First-principles data

* Ru(0001) (clean surface), reaction RuO4 → RuO3* + O* at a full inhibitor layer of trimethoxy(propyl)silane (bound by Si(nPr)(OMe)3 → SiC6H15O3* + ½ H2; 1.9 per nm²), 1.57 nm² surface unit cell, gas-phase pressure of 10 Pa: transition-state theory on r2SCAN+rVV10 (remark: not checked against measurements; a structure isn't fully relaxed; from a constrained structure, not a true saddle; with estimated vibrations) base-10 logarithm of the reverse rate coefficient in s⁻¹ at 250 °C 12.2, log10 of the fraction of impinging molecules that react at 250 °C 0.0
* the coincidence interface of Si-terminated CoSi2(111) with β-Si3N4(0001), matched at 4:1 surface cells, rotated by 0°, Si3N4 strained by -1.2% and -1.2%: PBEsol (remark: the same calculation in r2SCAN missed its lab check; an idealized interface) work of adhesion (W$_{adh}$) 3.15 J/m2
* fluorine adatom on the clean NiO (100) surface, 0.73 adsorbates per nm²: r2SCAN+rVV10 (remark: not checked against measurements; the gap nearly closes, so it's sensitive to the cell and method; no Hubbard U) adsorption energy E$_{ads}$ (negative = exothermic) -2.93 eV, E$_{ads}$ (vs. ½ F$_2$) -2.07 eV
* Sc-doped wurtzite AlN with Sc on 16.7% of cation sites, (0001) film, -1% biaxial strain, Al$_{40}$Sc$_8$N$_{48}$ SQS cell, homogeneous polarization switching via the h-BN-like structure: LDA (remark: the same calculation in r2SCAN+rVV10 missed its lab check; real films switch at far lower fields) intrinsic E$_c$ from the steepest slope of the path (forward) 33.1 MV/cm, backward-switching intrinsic E$_c$, from the steepest gradient of the energy–polarization path 33.2 MV/cm
* zinc-blende BP (space group F-43m), interstitial Ta, in the growth that favours it most, with chemical potentials relative to the elements of -1.48 eV for Ta: r2SCAN with HSE06 band edges (remark: a lower state may be missing; not checked against measurements) defect formation energy at the valence band maximum (q = +2) 7.22 eV, defect formation energy at the valence band maximum (q = +1) 7.41 eV, defect formation energy at the valence band maximum (q = 0) 8.63 eV, defect formation energy at the valence band maximum (q = -1) 10.21 eV, defect formation energy E^f for a mid-gap Fermi level 8.39 eV
* WC (tungsten monocarbide) (space group P$\bar{6}$m2), Ni dopant on a C site (NiC): RPBE on r2SCAN geometries (remark: not checked against measurements) heat of solution of nickel (references: bulk Ni, diamond-phase carbon) 5.42 eV
* amorphous mixed oxide of indium, gallium and zinc in the atomic proportions 1:3:2, Zn atom (bonded to 4 O; 2.58 Å from the defect) at an O vacancy holding one H (charge +1; as H on metal; the missing O was bonded to 1 In, 1 Ga and 2 Zn; nearest metals Ga at 1.8 Å, Zn at 1.9 Å, In at 2.4 Å, Zn at 2.6 Å and Ga at 3.6 Å): r2SCAN (remark: such values missed their lab check; a learned potential made the glass) C_Q(⁶⁷Zn) 26.1 MHz, EFG asymmetry parameter η 0.85
* intralayer C interstitial in free-standing monolayer 1T-PtSe$_2$: HSE06 (remark: the same atoms are lower as another defect; such values missed their lab check) donor level (+/0) above E$_v$ 0.50 eV, donor level (+/0) below E$_c$ 1.48 eV, defect level ε(+1/0) with respect to the vacuum level -5.63 eV, acceptor level (0/−) above E$_v$ 1.50 eV, acceptor level (0/−) below E$_c$ 0.48 eV, defect level ε(0/-1) with respect to the vacuum level -4.63 eV
* otherwise H-saturated Si(110) surface, band of the bend of SiH bonded to three Si (4 modes per cell) at the reacting site before the step SiH3* → SiH* + H2(g) (at two bonded surface atoms (Si-SiH3 and Si-H)), cell covering 1.3 square nanometres: rev-vdW-DF2 intensity-weighted band center in the harmonic approximation 607 cm-1
* C (space group Fd-3m), interstitial Mo, neutral: HSE06 (partly with r2SCAN force constants) + T-matrix (remark: not checked against measurements; from a small supercell, whose images affect the defect strongly) resonant frequency of phonon–defect scattering 7.1 THz
* amorphous mixed oxide of indium, gallium and zinc in the atomic proportions 1:3:6, Zn atom (bonded to 5 O; to 4 O without the defect; 2.62 Å from the defect) at an O vacancy holding two H (charge 0; as two H on metals; the missing O was bonded to 1 Ga and 3 Zn; nearest metals Zn at 2.0 Å, Zn at 2.1 Å, Ga at 2.6 Å, Zn at 2.8 Å and Zn at 3.3 Å): r2SCAN (remark: such values missed their lab check; a learned potential made the glass) C_Q(⁶⁷Zn) -30.1 MHz, EFG asymmetry parameter η 0.84
* gaseous PtBr(CO)2, name: bromodicarbonylplatinum: ωB97M-V//ωB97X-D3(BJ) (remark: not checked against measurements) vertical IE 8.64 eV, adiabatic ionization energy (AIE) 8.36 eV, EA_v 2.33 eV, adiabatic electron affinity (EA_a) 3.07 eV, vertical detachment energy (VDE) of the anion 3.84 eV